With PBE+D3(BJ), we obtain for hexagonal GeSi$_4$C$_7$ in P$\bar{6}$ a C$_{33}$ of 36.67 GPa, a C$_{44}$ of 7.76 GPa and a Hill-averaged Poisson ratio of 0.258.
With DFT-LDA, we obtain for tetragonal KNaHI in P4mm a calculated energy gap of 3.14 eV.
Calculations on Sn3MoSe8 in Pmm2 with DFT-LDA (remark: doubtful) yield a near-Fermi-level density of states (DOS, window half-width ≈ 0.4 eV) of 0.399 states/eV per atom.
Calculations on HgZn2SeTe2 in P3m1 (-1.2% biaxial strain in the (0001) plane) with PET-OMat-S (machine-learned potential) yield a mean atomic volume of 29.4 Å3/atom.
Calculations on tetragonal Mg$_2$CdZnO$_4$ in P4/mmm with r2SCAN meta-GGA yield a Debye temperature Θ$_D$ from the average sound velocity of 586.6 K.
With DFT-LDA, we obtain for monoclinic SnSi$_3$O$_8$ in C2 (at a pressure of 6 GPa) an electron effective mass m* of 0.52 mₑ.
With SevenNet-l3i5 (machine-learned potential), we obtain for tetragonal Sr$_2$ZrRuO$_6$ in P4/mmm a B$_0$ of 167 GPa.
Calculations on orthorhombic CdSn$_2$O$_5$ in Cmcm (-4.5% (001) biaxial strain) with PET-OMat-S (machine-learned potential) yield an E$_{strain}$ of 45.13 meV/atom and a mean in-plane stress (negative in compression) of -11.23 GPa.
Calculations on tetragonal Si$_2$GeSn in P$\bar{4}$m2 with DFT (PBEsol) yield a heat of formation of 0.11 eV/atom.
Calculations on rhombohedral Cd$_5$Hg$_3$S$_4$Se$_4$ in R3m with PET-OMat-S (machine-learned potential) yield a Hill-averaged shear modulus G$_H$ of 15.89 GPa, a Hill Young's modulus E$_H$ of 42.81 GPa, a C$_{11}$ of 72.86 GPa, a C$_{12}$ of 35.24 GPa, a C$_{13}$ of 31.60 GPa and a C$_{33}$ of 78.30 GPa.
Calculations on trigonal Al$_4$TeSe$_2$S in P3m1 (-0.8% [1$\bar{1}$00] uniaxial strain) with PBE+D3(BJ) yield a mean lateral strain ε$_{lat}$ of 0.175 %.
Calculations on Cd₂SeSO₈ in No. 6 (-1% (001) biaxial strain) with DFT (PBE) yield a longest O–neighbour distance in the first coordination sphere of 1.691 angstrom and a lattice strain Δd/d$_0$ of the (001) planes of 1.027 %.
With MACE-MPA-0 (machine-learned potential), we obtain for CdMgCl₄ in No. 82 (remark: doubtful: it relaxed to a cell whose proportions differ from the given one's by over 8%) a B$_0$ of 5 GPa.
Calculations on orthorhombic BaSr$_2$Ru$_3$O$_9$ in Cmmm with MACE-MPA-0 (machine-learned potential) yield a heat of formation of -1.88 eV/atom.
Calculations on cubic Ru$_5$Ni$_3$ in Im$\bar{3}$m with SevenNet-l3i5 (machine-learned potential) yield a lowest optical phonon frequency at Γ (imaginary shown as negative) of -100.2 cm-1.
With DFT (PBE), we obtain for orthorhombic Al$_4$PAs$_3$ in Amm2 a directionally averaged hole effective mass (harmonic mean) of 0.250 mₑ, a Hill-averaged shear modulus G$_H$ of 41.61 GPa, a Hill Young's modulus E$_H$ of 104.4 GPa, a Hill-averaged Poisson ratio of 0.254 and a Vickers hardness H$_V$ from an empirical formula of 6.282 GPa.
Calculations on HfZrS2Se2 in P-3m1 (-2% biaxial strain in the (0001) plane) with PBE+D3(BJ) (remark: without LO-TO splitting) yield a top zone-centre optical mode of 327 cm-1.
Calculations on trigonal TiSi$_4$C$_4$Sn in P3m1 with PET-MAD-S 1.6 (machine-learned potential) (remark: without LO-TO splitting) yield a top zone-centre optical mode of 912 cm-1.
Calculations on H2SeO3 in P1 (at 4 GPa) with PBEsol+D3(BJ) yield a calculated energy gap of 3.33 eV.
Calculations on monoclinic Li$_4$V$_3$GaO$_8$ in C2/m with r2SCAN meta-GGA yield a maximum atom-resolved spin moment of 1.780 Bohr magnetons.
In the lab, In2Ge2O7 (C2/m) at ambient pressure shows a band gap of 4.43 eV. Calculations on thortveitite-type indium germanate (at a pressure of 5 GPa) with DFT-LDA yield a calculated energy gap of 2.14 eV.
In experiments on NiF2 (P42/mnm), the ordered moment is 2 μB (rutile, for Ni). Calculations on rutile nickel fluoride in P4$_2$/mnm with r2SCAN meta-GGA yield a maximum atom-resolved spin moment of 1.739 Bohr magnetons.
Calculations on InGaAl₂P₄ in No. 6 with PBE0@PBE yield a calculated E$_g$ (direct) of 2.858 eV.
With PBEsol+U, we obtain for rhombohedral BST50 (BaSrTi$_2$O$_6$) in R3m (-1% (0001) biaxial strain) an electron effective mass m* of 0.73 mₑ.